First-principles data

Task: estimate the r2SCAN+rVV10 result for Sn-doped polar orthorhombic HfO2 (Pca2₁) with Sn on 6.25% of cation sites ((001)-oriented film at +2% epitaxial strain, biaxial, one Hf30Sn2O64 special quasirandom structure, uniform switching through the Pbcm phase, oxygen ions passing through the cation planes).
Answer: volume per cation site (at the transition state) 32.89 Å³ and calculated band gap (at the transition state) 4.00 eV

Q: What does r2SCAN+rVV10 give for zinc-blende-type AlN alloyed with B and Lu at cation fractions of 4.17% and 4.17%, respectively (zero external stress, random alloy modelled by one Al44B2Lu2N48 SQS)?
A: The volume per cation site is 20.81 Å³.